Simulation summary

cubic Cu in Fm3̄m, cubic, Si_Cu-B_i pair, 108-site supercell, 1.97 Å apart, sharing no host neighbours, B beside 5 Cu by RPBE on rescaled r2SCAN geometries (remark: not checked against measurements; the lone B has another site of nearly the same energy) => binding energy (positive if they attract) 0.023 eV